Simulation summary

Compound, System, Functional, Remark, ¹³C Fermi contact term a [MHz], ¹³C anisotropic hyperfine parameter b (A∥ = a + 2b) [MHz]
4H-SiC, "B–S defect pair (BC–SC), 4H polytype, charge 0, spin 1/2, on the hexagonal site of C and the quasi-cubic site of C, about C1 symmetry, nucleus: C with 4 Si at 1.84 to 1.90 Å, 1.84 Å from the atom with the most spin", DD-PBE0 on HSE06 geometries, "probably depends on the cell's size; rough, as it's sensitive to the k-mesh", 29.0, 1.37